{"formula": "TiAl4C4", "sg": "P-3m1", "case": "(0001) surface", "xc": "r2SCAN", "E_surf [J m⁻²]": 1.13}
{"formula": "TeSe5", "sg": "C2", "xc": "r²SCAN+rVV10", "modulus of rigidity [GPa]": 12, "Young's modulus [GPa]": 31}
{"formula": "Cu2BeSnS4", "sg": "I-4", "case": "bands: hse06, direction: fastest, kelvin: 300, field: 100, length: 50", "xc": "ensemble Monte Carlo (on r²SCAN's valleys corrected by HSE06)", "peak drift velocity v_p of electrons [10⁷ cm/s]": 1.14, "electric field to reach 90% of the maximum electron drift velocity [kV/cm]": 26, "electron drift velocity reduction from E_peak to 2E_peak [%]": 12, "electron drift velocity v_d at E = 100 kV/cm [10⁷ cm/s]": 0.97, "average energy per electron in an electric field of 100 kV/cm [eV]": 0.216, "average electron velocity over the first 50 nm at 100 kV/cm [10⁷ cm/s]": 1.27}
{"formula": "MgBe2Te3", "sg": "Cmc21", "xc": "DD-r²SCANH with spin-orbit coupling", "theoretical energy gap [eV]": 3.34}
{"formula": "BaSr2(PO4)2", "sg": "R3m", "xc": "HSE06", "theoretical energy gap [eV]": 7.32}
{"formula": "SmPdIn", "sg": "P-62m", "xc": "r2SCAN", "mass density [g/cc]": 9.13, "formation energy with respect to competing phases [meV atom⁻¹]": -41, "DOS(E_F) [per eV per atom]": 0.88}
{"formula": "Cs3MnH5", "sg": "I4/mcm", "case": "gap: HSE06", "xc": "r²SCAN with the gap of HSE06, with independent particles", "thickness giving an optical density (OD) of 3 at a wavelength of 193 nm [nm]": 170, "thin-film refractive index (n) at λ = 193 nm": 1.81, "optical constant k of the film at 193 nm": 0.62}
{"formula": "GeSi2O6", "sg": "C2", "case": "temperature: 300", "xc": "r2SCAN", "κ_L along c at 300 K (r2SCAN-BTE) [W/mK]": 8.94}
{"formula": "YCu4Zn8", "sg": "I4/mmm", "case": "(310) face", "xc": "r2SCAN", "E_surf [J m⁻²]": 1.41}
{"formula": "ordered LiIn0.5Al0.5Se2", "sg": "I-4", "case": "temperature: 300, mass of: Li, mass: 107.9", "xc": "Boltzmann equation in r²SCAN+rVV10, with Li's mass set to 107.9", "κ_l,avg (300 K, BTE, r2SCAN, mass of one element modified) [W/mK]": 3.55, "largest principal value of the r2SCAN BTE lattice thermal conductivity tensor at 300 K with the mass of one element artificially altered [W/mK]": 4.15, "lattice thermal conductivity along the least conductive direction at 300 K (BTE, r2SCAN, one element's atomic mass modified) [W/mK]": 3.26, "ratio of maximum to minimum directional lattice thermal conductivity at 300 K from the Boltzmann transport equation with r2SCAN and an altered atomic mass for one element": 1.27, "orientationally averaged lattice thermal conductivity κ_l at 300 K with monoisotopic elements and mass substitution on one species (Peierls–Boltzmann equation, r2SCAN) [W/mK]": 3.65, "average phonon linewidth-to-frequency ratio at 300 K from the r2SCAN Boltzmann transport equation with the mass of one element modified [%]": 1.70}
{"formula": "Li8RhO6", "sg": "R-3", "xc": "HSE06", "theoretical E_g^dir [eV]": 1.75, "theoretical SOC-corrected band gap [eV]": 1.74}
{"formula": "GeSiSe3", "sg": "P21/c", "xc": "r²SCAN+D4", "mass density [g/cc]": 4.35, "formation energy with respect to competing phases [meV atom⁻¹]": 40}
{"formula": "Y2Fe2Si2B", "sg": "C2/m", "xc": "r2SCAN", "incompressibility [GPa]": 102}
{"formula": "Na2PdO2", "sg": "Immm", "xc": "r2SCAN", "volume per atom [Å3/atom]": 13.4}
{"formula": "MnFeSi2", "sg": "P21", "xc": "r2SCAN", "volume per atom [Å3/atom]": 11.4}
{"formula": "PbSnS2", "sg": "Pmc21", "xc": "r²SCAN+rVV10", "volume per atom [Å3/atom]": 25.2}